We ran r2SCAN on the (11-20) surface of V4AuSiC2 in P-6m2 (5.8 Å thick film) and found that its E_vac − EF is 4.14 eV.

When a H substitutional on O (2-fold site) in zinc molybdate in P2/c (sublattice concentration 1/16) is calculated with PBEsol+DMFT, the largest screened d-shell local moment in the paramagnetic phase is 0.888 μ_B and the largest equal-time local magnetic moment of any d shell is 1.682 μ_B.

When a Bi substitutional on Te in Cs2TeOF4 in Cmcm (sublattice concentration 1/4) is calculated with HSE06, the theoretical largest spacing between adjacent energy levels near the Fermi level is 3.310 eV, the theoretical energy gap between occupied and unoccupied states is 3.110 eV, the total magnetic moment per cell is 1 μ_B and the highest spin moment of any atom is 0.893 μ_B.

When the (110) surface of MgScIrNi in F-43m (4.4 Å thick film) is calculated with PBEsol, the specific surface energy is 1.55 J/m².